FMoNa3O4 (space group Pnma) | r2SCAN meta-GGA | inverse volume compressibility: 36.8 GPa
plumboselite (Pb3O2(SeO3)) (space group Cmc21) | r2SCAN+rVV10 | inverse volume compressibility: 37.5 GPa
Au2Ba8NiZn (space group P2/m) | r2SCAN meta-GGA | inverse volume compressibility: 15.2 GPa
As6O24SrTi4 (space group R-3) | r2SCAN meta-GGA | inverse volume compressibility: 56.6 GPa
YAg2AsSe4 (space group P2/m) | r2SCAN meta-GGA | inverse volume compressibility: 64.4 GPa
O5PaTiTl (space group C2/c) | r2SCAN meta-GGA | inverse volume compressibility: 73.7 GPa
NdTaO4 (space group P21/c) | r2SCAN meta-GGA | inverse volume compressibility: 150 GPa
AlCu2LaS4 (space group I222) | r2SCAN meta-GGA | inverse volume compressibility: 54.6 GPa
Sc6NiRh2 (space group Fmmm) | r2SCAN meta-GGA | inverse volume compressibility: 81.6 GPa
aluminum molybdate (space group Pbcn) | r2SCAN meta-GGA | inverse volume compressibility: 49.6 GPa
C3Sc2Ti2 (space group C2/m) | r2SCAN meta-GGA | inverse volume compressibility: 153 GPa
CaSr10 (space group C2/m) | r2SCAN meta-GGA | inverse volume compressibility: 12.1 GPa
Ag2SiS3 (space group C2/c) | r2SCAN meta-GGA | inverse volume compressibility: 37.6 GPa
PbBe2(PO4)2 (space group P21/c) | r2SCAN meta-GGA | inverse volume compressibility: 66.2 GPa
C10H8CdN2O4S (space group P-421m) | r2SCAN+rVV10 | inverse volume compressibility: 37.3 GPa
Ca2FO6Ta2 (space group Fd-3m) | r2SCAN meta-GGA | inverse volume compressibility: 152 GPa
Bi3InTe6 (space group Cmc21) | r2SCAN+rVV10 | inverse volume compressibility: 25.4 GPa
lutetium hafnate (space group C2/m) | r2SCAN meta-GGA | inverse volume compressibility: 107 GPa
InHf3F15 (space group R-3c) | r2SCAN meta-GGA | inverse volume compressibility: 104 GPa
beta-B3Ba3O9Y | r2SCAN meta-GGA | inverse volume compressibility: 75.8 GPa
SrCa2InO (space group P4/mmm) | r2SCAN+rVV10 | inverse volume compressibility: 51.0 GPa
benitoite-type Ge3O9TaTl | r2SCAN meta-GGA | inverse volume compressibility: 73.0 GPa
Ba8ORh3 (space group R-3m) | r2SCAN+rVV10 | inverse volume compressibility: 13.6 GPa
rutile palladium dioxide | r2SCAN meta-GGA | inverse volume compressibility: 210 GPa